Simulation summary

Formula & Symmetry & Theory & Electron band mass [m₀] \\
\hline
LiO4Cl & I-42m & PBEsol & 0.68 \\
YTeH & P63/mmc & optPBE-vdW & 0.39 \\
ordered Mg0.75Cd0.25Te0.75S0.25 & R3m & r2SCAN & 0.21 \\
Bi3SbP4S4 & P1 & rVV10 & 0.20 \\